Calculated properties

* MgCdSSe (P3m1), -0.5% biaxial strain in the (0001) plane: PBEsol+D3 mean atomic volume 24.6 Å^3/atom
* stannite copper cadmium tin sulfide, external pressure of 6 GPa: hybrid DFT (HSE06) mean atomic volume 20.0 Å^3/atom